Simulation summary

DFT (r2SCAN) predicts that a tetragonal CuNiTe(001) slab (P4/nmm) (5.8 Å thick film) has a surface energy of 0.42 J/m2.

PET-MAD-S 1.6 (machine-learned potential) gives a tetragonal Rh₂HfLa(110) slab (P4/mmm) (4.6 Å thick film) a surface energy of 1.24 J/m2.

hybrid DFT (HSE06) predicts that the (100) surface of Y4SiAs2Se (I-4m2) (8.6 Å film) (remark: doubtful: it includes the strain energy of another functional's geometry) has a surface energy of 0.71 J/m2.

MACE-MPA-0 (machine-learned potential) gives an orthorhombic GaIn₄Te₅(010) slab (Immm) (12.3 Å thick film) a surface energy of 0.11 J/m2.

hybrid DFT (HSE06) gives a trigonal AlMo₂(10-11) slab (P-3m1) (8.8 Å thick film) (remark: doubtful: it includes the strain energy of another functional's geometry) a surface energy of 2.67 J/m2.

hybrid DFT (HSE06) gives the (100) surface of Ag2CuSbTe4 (I-42m) (12.4 Å film) (remark: doubtful: it includes the strain energy of another functional's geometry) a surface energy of 0.35 J/m2.

r2SCAN+rVV10 predicts that the (100) surface of YAuO (P4/nmm) (3.8 Å film) has a surface energy of 1.10 J/m2.

DFT (r2SCAN) gives a tetragonal titanium orthosilicate(001) slab (P-42₁m) (11.4 Å thick film) a surface energy of 2.33 J/m2.

DFT (LDA) gives a cubic AlCuFeTi(110) slab (F-43m) (16.6 Å thick film) (remark: doubtful: it includes the strain energy of another functional's geometry) a surface energy of 2.25 J/m2.

DFT (LDA) predicts that the (110) surface of MnPdAl2 (P4/mmm) (8.0 Å film) (remark: doubtful: it includes the strain energy of another functional's geometry) has a surface energy of 2.04 J/m2.

DFT-PBEsol predicts that a monoclinic WBaN₃(001) slab (C2/m) (12.4 Å thick film) has a surface energy of 1.03 J/m2.

DFT-PBEsol gives an ilmenite-type zinc metastannate(0001) slab (R-3) (18.7 Å thick film) a surface energy of 0.46 J/m2.